BiMgO(BO3) in Pnma
functional: HSE
computed lowest direct bandgap: 4.81 eV
crystallographic density Dx: 6.41 g/cc
formation energy ΔEcp relative to the most competing phases: 46 meV atom⁻¹

monoclinic Na2AgAl3Se6 in C2/c
functional: HSE
computed lowest direct bandgap: 2.92 eV

chalcopyrite-type CuPN2
functional: HSE
computed lowest direct bandgap: 3.64 eV

orthorhombic trifluorosulfonium tetrafluoroborate ((SF3)(BF4)) in Cmc2_1
functional: HSE
computed lowest direct bandgap: 7.79 eV